First-principles data

formula  symmetry  theory  result
BaSrAmSbO₆  P1̄, no. 2  DFT (r2SCAN)  magnetization 0.46 T
Ca₂NiCoN₂  P4₂/mnm, no. 136  DFT (r2SCAN)  magnetization 0.13 T; spin polarization at EF 99 %
C₄H₁₇MnN₃O₁₀S  P1̄, no. 2  r2SCAN+U+rVV10  magnetization 0.18 T
MgCr₂Al₁₀  Cmcm, no. 63  DFT (r2SCAN)  magnetization 0.28 T; spin polarization at EF -34 %
AgPu₂F₈  C2/m, no. 12  DFT (r2SCAN)  magnetization 0.66 T; spin polarization at EF 100 %
α-EuB₂O₄  -  DFT (r2SCAN)  magnetization 0.96 T
Li₇Nb₈O₂₄  P1, no. 1  DFT (r2SCAN)  magnetization 0.027 T
LaCo₄Ga₈  I4/mmm, no. 139  DFT (r2SCAN)  magnetization 0.32 T; spin polarization at EF -37 %
MnCo3Si4  R3  DFT (r2SCAN)  magnetization 0.27 T; spin polarization at EF 40 %
TiCoPd₂  P4/mmm, no. 123  DFT (r2SCAN)  magnetization 0.17 T; spin polarization at EF -87 %
La₂Ni₃Ge  P6̄m2, no. 187  DFT (r2SCAN)  magnetization 0.045 T; spin polarization at EF 3 %
Ti₇Al₆  R3̄m, no. 166  DFT (r2SCAN)  magnetization 0.021 T; spin polarization at EF -9 %